First-principles data

When the gas-phase dissociative ionization e⁻ + GaH2(NMe2) → GaH(NMe2)⁺ + H + 2 e⁻ is calculated with PBE0-D3(BJ)//ωB97X-D3(BJ) (remark: not checked against measurements), the 0 K thermochemical limit for the reaction is 9.92 eV.

When Mg on Al's site next to a vacancy of Al in wurtzite AlN in P63mc (in its lowest form at each charge) is calculated with HSE06 (remark: the spin is unsure; not checked against measurements), the ΔV_rel (q = -1, E_F = E_V) is 9.1 Å³, the relaxation volume at charge -1, Fermi level at the bottom of the conduction band is 2.1 Å³, the gradient of formation energy against tensile biaxial strain, (001) plane, charge -1, p-type limit (E_F at VBM) is -303 meV/%, the lowest slope of formation energy vs. tensile strain among defect orientations, uniaxial stress along [100], charge -1, Fermi level at the valence band maximum is -111 meV/% and the maximum strain derivative of the defect formation energy over orientations, uniaxial tension along [100], charge state -1, Fermi level at the VBM is -106 meV/%.

We ran r2SCAN ΔSCF on r2SCAN+rVV10 geometries on a C atom (in C4F5; bonded to F and 2 C, and to Ru of the surface; one of 2 alike) of reacted hexafluorobutadiene (split into F (on Ru) and C4F5 (on O and Ru)) on (0001) face of ruthenium with 25% of its hcp hollows filled by oxygen in a 2×2 superstructure (coverage 0.99 per nm²) (remark: not checked against measurements; other products may be lower) and found that its core-level C 1s binding-energy shift (relative to C bonded to 2 C and F in gaseous C4F6, after adding the adsorbate-free surface's work function) is -3.61 eV, its initial-state part of the C 1s shift (relative to C bonded to 2 C and F in gaseous C4F6, after adding the adsorbate-free surface's work function) is -0.15 eV and its final-state (screening) part of the C 1s shift (relative to C bonded to 2 C and F in gaseous C4F6, after adding the adsorbate-free surface's work function) is -3.46 eV.

When lithium in an interstitial position in rutile GeO₂ (with the pure elements as reservoirs) is calculated with rev-vdW-DF2 with HSE06 band edges (remark: a lower state may be missing; not checked against measurements), the ΔH_f (E_F = E_VBM + E_g/2) is -1.78 eV and the favoured charge state with the Fermi energy at the middle of the band gap is 1 e.

When HBr adsorbed on Si-terminated NbSi2(10-12) is calculated with RPBE//rev-vdW-DF2 (remark: the same calculation in rev-vdW-DF2 missed its lab check), the adsorption energy E_ads (negative = bound) is 0.04 eV.

We ran HSE06-D3(BJ)//r2SCAN+rVV10 on the reaction MoF6 → MoF5* + F* on a-Al₂O₃ with 7.2 F/nm² (1.11 nm² cell) (remark: r2SCAN+rVV10 missed its lab check on barriers; a lower, reacted state exists; includes a rearrangement of the surface; one patch of a glass that a learned potential made; the slab has a lower form) and found that its E_TS − E_IS, with the adsorbed state as initial state (IS) is 0.11 eV.

When a Cl atom (bonded to 3 Hf of the surface) of the adsorbed product of the step HfCl3* → HfCl2* + Cl* (earlier: HfCl4 dissociates at its bond to Cl) on clean monoclinic HfO₂(-111) surface (coverage 0.76 per nm²) is calculated with r2SCAN ΔSCF on r2SCAN+rVV10 geometries (remark: its lab check passed, but had no case like this; the product may have lower forms), the binding energy E_b of the chlorine 2p3/2 level with respect to the vacuum level of the surface without adsorbates (calibrated to one measured line) is 203.78 eV.

When the etch step (*O)3SiH + HF(g) → (*O)2SiHF + *OH (HF breaking the Si-O back bond) on α-cristobalite SiO₂(101) slab terminated by 4.9 single Si–OH groups per nm² of surface (1.63 nm² cell) is calculated with HSE06-D3(BJ)//r2SCAN+rVV10 (remark: r2SCAN+rVV10 missed its lab check on barriers), the E(TS) − E(adsorbed reactants) is 1.53 eV, the energy of the transition state with respect to the infinitely separated reactants is 0.89 eV and the backward barrier is 0.80 eV.

When an isolated pair of neutral Ga and Pb atoms (lowest electronic state found, classical scattering by the repulsive part of the potential, by centre-of-mass energy) is calculated with scalar-relativistic Hartree-Fock (remark: not checked against measurements), the σ_MT(E = 100 eV) is 4.91 Å², the σ_MT(E = 300 eV) is 3.19 Å², the σ_MT(E = 1000 eV) is 1.80 Å² and the σ_MT(E = 3000 eV) is 0.992 Å².

We ran r2SCAN on Ti at the coincidence interface of Rh(111) with β-Si3N4(0001) (substituting for Rh 0.8 Å from the interface plane, one solute atom per 1.56 nm², matched at 25:3 surface cells, rotated by 30°, Si3N4 strained by 2% and 2%) (remark: not checked against measurements; an idealized interface, with no sites tried inside the Si3N4) and found that its solute binding energy relative to a substitutional site in bulk Rh, negative if bound is -0.43 eV.

We ran transition-state theory on rev-vdW-DF2//r2SCAN+rVV10 on the reaction Ru(dmbd)(CO)3 → Ru(CO)3* + dmbd* (Ru(dmbd)(CO)3 = tricarbonyl(2,3-dimethylbutadiene)ruthenium) at a full inhibitor layer of butylphosphonic acid (bound by BuPO3H2 → PC4H10O3* + ½ H2; 5.4 per nm²), less one molecule per cell, on Cu(111) (clean surface) (1.48 nm² cell, gas at 10 Pa) (remark: not checked against measurements; a surface atom is drawn up, over an unknown barrier; from a constrained structure, not a true saddle; the inhibitors move aside, over an unknown barrier; the reference layer relaxed to a lower form; with estimated vibrations) and found that its log10 of the forward rate constant from the adsorbed state (s⁻¹) at 250 °C is -24.4.

We ran r2SCAN on substitutional Y at the Hf site in amorphous HfO₂ between two Ru(0001) electrodes (2.7 Å from the electrode's outer plane at interface 1, at a site bonded to 5 O + 3 Ru, 10.5×10¹³ per cm²) (remark: one site in one model; not checked against measurements) and found that its formation energy at the electrode's Fermi level (against hcp Y and hcp Hf) is -0.31 eV.

We ran TASK on r2SCAN geometries on InGaZnO₄ (space group R3m) doped with 3.1×10²¹ cm⁻³ Sc on 25% of the Zn sites (crystal with Ga and Zn in separate layers, periodic array of neutral dopants, at the undoped r2SCAN lattice, no spin-orbit coupling) (remark: not checked against measurements) and found that its CBM shift upon doping, with host-core alignment is -0.064 eV, its CBM spectral weight is 98 % and its Sc character at the bottom of the conduction band is 1.3 %.

When nitrogen at the arsenic position in zinc-blende AlAs in F-43m (neutral) is calculated with PBEsol, the onsite force constant Φ_ii of the nitrogen atom along any direction is 11.0 eV/Å².

We ran rev-vdW-DF2 on the reaction H2O* + O* → 2 OH* on Si-terminated C49-TiSi2(021) (axes a < c < b) and found that its O-H bond length in the transition state (breaking bond) is 1.13 angstrom, its r(H···O) of the newly forming bond in the transition structure is 1.36 angstrom, its imaginary frequency of the transition state (magnitude, rigid slab) is 315 1/cm, its net adsorbate charge at the transition state from Bader analysis is -1.54 e and its ZPE correction to the forward barrier is -0.09 eV.

We ran PBEsol on migration of the Ga(C)–V(C) pair in C in Fd-3m (path: the lowest for long-range travel, charge -2) (remark: depends on the cell's size) and found that its activation barrier for hopping is 7.90 eV.

When a single gas-phase pair of neutral Br and La atoms (lowest electronic state found, relative to the separate atoms) is calculated with scalar-relativistic CCSD(T) (remark: not checked against measurements; less sure, as one determinant describes the pair poorly), the interaction energy ΔE_int at 1.4 Å is 54.89 eV.

When a surface N atom (bonded to 3 Ga, and to B of the adsorbate; level with the adsorbate-free surface's top heavy atom) beside reacted BCl3 (split into BCl2 (on N) and Cl (on Ga)) on bare GaN(10-10) surface (coverage 1.01 per nm²) is calculated with PBEsol ΔSCF on r2SCAN+rVV10 geometries (remark: its lab check passed, but had no case like this; other products may be lower), the binding energy E_b of the nitrogen 1s level with respect to the vacuum level of the surface without adsorbates (calibrated to one measured line) is 403.15 eV and the N 1s BE shift from the substrate signal is 1.07 eV.

When gaseous ReH2⁺ (quintet, cation of: rhenium dihydride) is calculated with ωB97M-V//ωB97X-D3(BJ), the relative electronic energy of the septet state (quintet = 0) is 0.40 eV.

When polar o-HfO₂ with 6.25% of the cations replaced by Be and 3.12% of the O sites left vacant as compensation (stress-free, one quasi-random Hf30Be2O62 cell, uniform polarization reversal with the polar and spacer layers swapping roles) is calculated with r2SCAN+rVV10 (remark: not checked against measurements), the relative energy of the reversed state (initial state = 0, dopants not redistributed) is 7.0 meV per formula unit and the c-axis spontaneous polarization, half the polarization change on switching is 41.6 μC/cm2.

We ran r2SCAN on an In atom (bonded to 6 O; 2.71 Å from the defect) at an O vacancy holding two H (charge +2; as one H on metal and a hydroxyl; the missing O was bonded to 2 In and 1 Zn; nearest metals In at 1.9 Å, Zn at 2.3 Å, In at 2.6 Å, Ga at 2.9 Å and Ga at 3.3 Å) in amorphous In-Ga-Zn oxide (In:Ga:Zn = 3:2:1) (remark: such values missed their lab check, which had only other elements; a learned potential made the glass) and found that its QCC C_Q for In-115 is -298 MHz and its EFG asymmetry parameter η is 0.50.

We ran ωB97M-V//ωB97X-D3(BJ) on the electron-induced ion-pair dissociation of gaseous BCl(AsH₃) into AsH₃⁺ and BCl⁻ (remark: not checked against measurements; the neutral has a lower form) and found that its 0 K thermochemical limit for the reaction is 9.87 eV.

We ran ωB97M-V//ωB97X-D3(BJ) on dissociative electron capture by gaseous Ir(CO)(NO) to form the Ir(CO)⁻ anion and neutral NO (remark: not checked against measurements) and found that its 0 K thermochemical limit for the reaction is 1.14 eV.

We ran optB88-vdW//rev-vdW-DF2 on the reaction 2 Co(iPr-dad)2(g) + 9 AlH3(N(CH3)3)(g) → Co2Al9(s) + 9 N(CH3)3(g) + 12 C2H4(g) + 8 HCN(g) + 35/2 H2(g) (iPr-dad: 1,4-diisopropyl-1,4-diazabutadiene) (remark: this method missed its lab check, putting depositions too far uphill) and found that its ΔE_elec of reaction is 19.47 eV, its reaction free energy at 200 °C with each gas at 1 bar is -7.72 eV, its reaction free energy at 300 °C with each gas at 1 bar is -12.74 eV and its reaction free energy at 400 °C with each gas at 1 bar is -17.76 eV.